First-principles data

Within PBEsol, Li₂CaSiO₄ (#152) (+2.4% uniaxial strain parallel to [0001]) is found to have a lattice constant a of 4.901 Å, a lattice constant c of 12.38 Å, a density of 2.825 g/cm³, a mean distance to the nearest neighbour of 1.805 Å, a shortest distance from Li to its first shell of neighbours of 1.889 Å and a longest distance from Li to its first shell of neighbours of 1.957 Å.
B2 CoAl (Pm-3m) was studied in SevenNet-0 (machine-learned potential) (remark: without LO-TO splitting), where its highest zone-center phonon frequency equals 247 cm-1.